Simulation summary

Rh(111)/Ru(0001) (coherent interface, interfacial solute: Ti), 1 solute per 0.75 nm², 1:1 surface unit cell match, twist angle 0°, Ru strain -0.6% and -0.6% by DFT (r2SCAN) (remark: not checked against measurements; an idealized interface, with no sites tried inside the Ru; the host has moments that may be an artifact; the conductor would break within itself first) → free-surface segregation energy from a substitutional site in bulk Rh (negative if bound) (solute on the Rh fracture surface) -0.41 eV
germanium at the coincidence-lattice interface of rhodium (111) with the (0001) face of β-phase Si$_3$N$_4$, area per solute 1.56 nm², supercell with 25:3 surface cells, rotation angle 30°, in-plane strains in Si$_3$N$_4$ of 2% and 2% by DFT (r2SCAN) (remark: not checked against measurements; an idealized interface, with no sites tried inside the Si3N4; the host has moments that may be an artifact; the fracture surfaces are metastable) → free-surface segregation energy from a substitutional site in bulk Rh (negative if bound) (solute on the Rh fracture surface) -0.97 eV